Calculated properties

* single O atom inserted into amorphous Mo2C, single-cell value, strongest binding site, Mo neighbor distances 2.03/2.05/2.09/2.10 Å, w/o ZPE: PBEsol on rescaled r2SCAN geometries (remark: not checked against measurements; a learned potential made the glass) solution energy E_sol at the lowest-energy site (per atom, referenced to triplet O2 gas) -2.73 eV
* single O atom inserted into amorphous Ru72B28, not ZPE-corrected, mean across cells: RPBE on rescaled r2SCAN geometries (remark: not checked against measurements; a learned potential made the glass) solution energy E_sol at the lowest-energy site (per atom, referenced to triplet O2 gas) -0.20 eV